Simulation summary

Task: estimate the r²SCAN result for Os diffusion via vacancies in hafnium (P6₃/mmc, No. 194) (on Hf's site, paired with a vacancy of Hf).
Answer: Os magnetic moment in the lowest-energy configuration 0 μB, relaxation volume in the lowest-energy state -18.9 Å3 and nearest osmium-hafnium separation in the lowest-energy state 2.72 Å